Within DFT-PBE, the tetragonal Ta2Nb3CN4(110) surface (I4/mmm) (4.4 Å thick layer) (remark: doubtful: it includes the strain energy of another functional's geometry) is found to have a surface energy σ of 1.15 J m⁻².

the orthorhombic Ti5CN4(010) surface (Immm) (6.4 Å thick layer) was studied in SevenNet-0 (machine-learned potential), where its surface energy σ equals 1.47 J m⁻².

the trigonal AlGa2As3(11-20) surface (P3m1) (4.0 Å thick layer) was studied in DFT (LDA) (remark: doubtful: it includes the strain energy of another functional's geometry), where its surface energy σ equals 0.69 J m⁻².

The (110) surface of CsCl-type MgRh (Pm-3m) (8.7 Å film) was studied in DFT-PBEsol, where its surface energy σ equals 1.72 J m⁻².

The (11-20) surface of CoPdNi (P3m1) (5.2 Å film) was studied in vdW-DF2 (remark: doubtful: it includes the strain energy of another functional's geometry), where its surface energy σ equals 1.39 J m⁻².

Within DFT-r2SCAN, the monoclinic RuCo5(100) surface (C2/m) (18.3 Å thick layer) (remark: doubtful: it includes the strain energy of another functional's geometry) is found to have a surface energy σ of 2.44 J m⁻².

Within RPBE, the (111) surface of YSn3 (Pm-3m) (5.3 Å film) (remark: doubtful: it includes the strain energy of another functional's geometry) is found to have a surface energy σ of 0.34 J m⁻².

The (010) surface of Ta2O5 (Cmmm) (19.5 Å film) was studied in DFT-r2SCAN, where its surface energy σ equals 0.79 J m⁻².

Within DFT-r2SCAN, the orthorhombic ordered AlAs0.5P0.5(010) surface (Pmc21) (6.8 Å thick layer) (remark: doubtful: it includes the strain energy of another functional's geometry) is found to have a surface energy σ of 0.79 J m⁻².

Within DFT-PBEsol, the orthorhombic SnS(010) surface (Pnma) (8.0 Å thick layer) is found to have a surface energy σ of 0.42 J m⁻².

The (001) surface of rock-salt InP (Fm-3m) (13.7 Å film) was studied in RPBE (remark: doubtful: it includes the strain energy of another functional's geometry), where its surface energy σ equals 0.21 J m⁻². Experimentally, InP (F-43m) has a surface energy of 0.86 J/m² ((110) face, fracture surface energy).

Within DFT (LDA), the tetragonal In2AlAs3(100) surface (I-4m2) (6.3 Å thick layer) (remark: doubtful: it includes the strain energy of another functional's geometry) is found to have a surface energy σ of 0.76 J m⁻².

the orthorhombic PtNiSi2(100) surface (Pmn21) (7.0 Å thick layer) was studied in DFT-PBEsol, where its surface energy σ equals 1.87 J m⁻².

the alpha-cristobalite GeO2(001) surface (7.2 Å thick layer) was studied in DFT-PBEsol, where its surface energy σ equals 1.60 J m⁻².

Within PBE+D3(BJ), the (110) surface plane of stishovite (SiO2) (5.9 Å thick layer) is found to have a surface energy σ of 1.35 J m⁻². Experiment gives SiO2 (phase not stated) a mean surface energy of 0.287 J/m² (surface free energy in vacuo).

the zircon-type HfSiO4(110) surface (4.7 Å thick layer) was studied in DFT (LDA) (remark: doubtful: it includes the strain energy of another functional's geometry), where its surface energy σ equals 1.79 J m⁻².